First-principles data

Compound, Case, Method, Remark, Result
rutile (110) TiO2/SnO2 SL, "alternating 3 and 1 cation planes, zero stress, space group P1", r2SCAN+rVV10, not checked against measurements; the rutile cell can't hold a distortion that may lower it, proportion of the valence band edge derived from oxygen states 0.99; Ti-projected weight of the conduction band edge 0.89; O-projected weight of the conduction band edge 0.07
decomposition of CH3C* to CH2C* and H* on the Sc/Si-terminated (010) surface of ScSi indexed with c < a < b, -, harmonic transition-state theory on r2SCAN+rVV10//rev-vdW-DF2, the same calculation in rev-vdW-DF2 missed its lab check on barriers, "lg(k_fwd/s⁻¹) at 200 °C 5.2; lg(k_fwd/s⁻¹) at 300 °C 6.6; lg(k_fwd/s⁻¹) at 400 °C 7.7; log10 k_b (s⁻¹ per site, unit coverages) at 300 °C 5.1"